First-principles data

Bi2AsSeCl in I-4m2, at 0.5 GPa | DFT-r2SCAN | lattice parameter a 4.582 angstrom | lattice parameter c 13.18 angstrom | calculated density 7.288 g/cm3 | average nearest-neighbour interatomic distance 2.993 angstrom | d_min(Se–first shell) 3.625 angstrom | longest Se–X distance (X = first-shell neighbor) 4.013 angstrom